DFT results

Crystal  Case  Functional  ¹³C isotropic hyperfine parameter a_iso [MHz]  Anisotropic ¹³C HFC A_aniso (A∥ = A_iso + 2A_aniso) [MHz]  Spin-up minus spin-down electron count in the atom's Voronoi cell [electrons]
cubic diamond (C)  N(C)–Si(C), charge 0, spin 1/2, about Cs symmetry, nucleus: C with 4 C at 1.48 to 1.55 Å, 1.48 Å from the atom with the most spin, mean of 2 alike  DD-PBE0 on HSE06 geometries  -24.2  1.06  -0.001